Calculated properties

We ran LDA on Sr6ZrSe8 (space group Fm-3m) (remark: doubtful: it includes the strain energy of another functional's geometry) and found that its enthalpy of formation is -1.92 eV per atom.
We ran PBEsol on In6P2As3Sb (space group Pmm2) and found that its enthalpy of formation is -0.16 eV per atom.
When Ag3NbS4 (space group I-43m) is calculated with r2SCAN+rVV10, the enthalpy of formation is -0.49 eV per atom.
We ran r2SCAN on CdHgS2 (space group Pmc21) and found that its enthalpy of formation is -0.52 eV per atom.